Simulation summary

C12H11ClO [Cc, No. 9] was studied in r²SCAN+rVV10, where its formation energy equals -0.13 eV atom⁻¹.